DFT results

r2SCAN gives D022 ZrAl3 in I4/mmm an atomic volume of 17.5 Å^3/atom. vdW-DF-cx predicts that AgBr in P4/nmm has a mass per unit volume of 6.21 g cm⁻³, an energy above the convex hull of competing phases of 48 meV/atom and a total DOS at the Fermi energy of 0.02 per eV per atom. As measured, AgBr (bromyrite, Fm-3m) has a density of 6.473 g/cm³ (298 K). r2SCAN predicts that Mg2ZnIn in P4/mmm has a ρ(300 K) of 6.6 μΩ cm. DD-r²SCANH with spin-orbit coupling gives 2H-LiNbSe2 in #194 a theoretical band-gap energy of 1.05 eV. r²SCAN+rVV10 predicts that tetragonal Rb2TeI2Br4 in #87 has a static dielectric constant of 7.9. r2SCAN predicts that orthorhombic ZrBeB in #47 has a ΔHf of -0.58 eV atom⁻¹. r²SCAN+rVV10 predicts that trigonal ScMgSbTe in #156 has a net magnetic moment μ of 0.00 μB per atom. strained cells' levels (r²SCAN, without spin-orbit coupling) gives zinc-blende GaN in F-43m (temperature: 300, bands: hse06, carriers: electrons, doping: 19) a CBM deformation potential E_def of 6.5 eV. r²SCAN+rVV10 gives Tl2MgSiSe4 in C2 a ΔHf of -0.73 eV atom⁻¹. r2SCAN gives orthorhombic In2IBr in #59 a mass per unit volume of 5.15 g cm⁻³, an energy above the convex hull of competing phases of 6 meV/atom and a cohesive energy of 2.49 eV atom⁻¹. r²SCAN+rVV10 gives Ca4PdN3 in Amm2 a net magnetic moment μ of 0.00 μB per atom. r2SCAN predicts that orthorhombic Ca4Y2NiPt in #38 has a mass per unit volume of 4.13 g cm⁻³, an energy above the convex hull of competing phases of 118 meV/atom, a cohesive energy of 3.69 eV atom⁻¹ and a total DOS at the Fermi energy of 0.87 per eV per atom.